r²SCAN run on GaMnSm₃S₇ in P6₃ finished: m* of holes parallel to the (001) plane = 2.4 mₑ, effective mass of holes in the c direction = 2.1 mₑ
r2SCAN+U run on NiCa₂Te₄O₁₀Cl₂ in P-1 finished: hole eff. mass (3° from a) = 2.2 mₑ, valence-band hole effective mass at an angle of 7° to the reciprocal axis c* = 26 mₑ, effective hole mass at 12 degrees from the direction perpendicular to the a–c plane = 35 mₑ